DFT results

With r2SCAN, we obtain for Ti2Pd3 [C2/m] an elastic constant (C46) of 8.3 GPa.
With r²SCAN+rVV10, we obtain for C12H10Br2 [C2/c] an elastic constant (C11) of 43.0 GPa, an elastic constant (C12) of 2.8 GPa, an elastic constant (C13) of 6.0 GPa, an elastic constant (C22) of 17.6 GPa, an elastic constant (C23) of 10.3 GPa and an elastic constant (C33) of 21.8 GPa.
Calculations on Y2InSn [Amm2] with r2SCAN yield an elastic constant (C11) of 120 GPa, an elastic constant (C12) of 52.6 GPa, an elastic constant (C13) of 28.3 GPa, an elastic constant (C22) of 106 GPa, an elastic constant (C23) of 33.0 GPa and an elastic constant (C33) of 146 GPa.
Calculations on Ag4ZnAl [Cmmm] with r2SCAN yield an elastic constant (C11) of 173 GPa, an elastic constant (C12) of 107 GPa, an elastic constant (C13) of 48.8 GPa, an elastic constant (C22) of 108 GPa, an elastic constant (C23) of 106 GPa and an elastic constant (C33) of 173 GPa.
With r2SCAN, we obtain for CsCrO3Cl (cesium chlorochromate) [Pnma] an elastic constant (C44) of 3.8 GPa, an elastic constant (C55) of 7.7 GPa and an elastic constant (C66) of 10.8 GPa.
Calculations on GdPd2Ge [Pnma] with r2SCAN yield an elastic constant (C11) of 163 GPa, an elastic constant (C12) of 104 GPa, an elastic constant (C13) of 99.2 GPa, an elastic constant (C22) of 205 GPa, an elastic constant (C23) of 90.7 GPa and an elastic constant (C33) of 163 GPa.
With r2SCAN, we obtain for ordered Ba0.5Ca0.5Ni2Ge [P-6m2] an elastic constant (C11) of 188 GPa, an elastic constant (C12) of 74.5 GPa, an elastic constant (C13) of 27.9 GPa, an elastic constant (C33) of 113 GPa and an elastic constant (C44) of 13.3 GPa.
Calculations on Sc8Ge3SbTe4 [R-3m] with r2SCAN yield an elastic constant (C11) of 131 GPa, an elastic constant (C12) of 38.2 GPa, an elastic constant (C13) of 45.9 GPa, an elastic constant (C33) of 120 GPa, an elastic constant (C44) of 53.9 GPa and an elastic constant (C14) of -13.7 GPa.